r2SCAN+rVV10 predicts that (Ca, Zr)-codoped w-GaN with Ca on 16.7% and Zr on 16.7% of cation sites ((0001)-oriented film at 0% biaxial strain, single Ga32Ca8Zr8N48 special quasirandom structure) has an effective coordination number of N of 3.6 and a mean bond length of N of 1.998 Å.

r²SCAN gives GaAlAs2 in the P-4m2 structure with 12.5% C occupancy of the Al sublattice (1.4×10²¹ cm⁻³) (ordered alloy phase, periodic dopants in the neutral charge state, undoped r2SCAN lattice vectors, spin-orbit effects omitted) (remark: not checked against measurements) a band velocity relative to the undoped band's (corrected for the array's band folding, conduction band, at the level that one electron per dopant would reach) of 0.88, a spectral weight kept by the unfolded band (conduction band, at the level that one electron per dopant would reach) of 67 %, a share of the band on C (conduction band, at the level that one electron per dopant would reach) of 8.3 % and a share of the band on the replaced atom before doping (conduction band, at the level that one electron per dopant would reach) of 1.3 %.

HSE06 ΔSCF on r2SCAN geometries gives the H_{i}-Vac_{Te} associate in cadmium telluride (charge -1, atom: Te with 4 Cd at 2.82 to 3.25 Å, 4.3 Å from the defect) (remark: such values missed their lab check, which had only other elements) a core-level Te 3d binding-energy shift (relative to the perfect crystal) of -0.35 eV.

r2SCAN on HSE06 geometries predicts that the W_{Hf}-Si_{Hf} associate in monoclinic hafnia (No. 14) (charge +1, spin 1/2, about C1 symmetry, nucleus: Hf with 7 O at 2.04 to 2.25 Å, 3.42 Å from the atom with the most spin) has a net spin on the atom (in its Voronoi cell) of 0.008 electrons.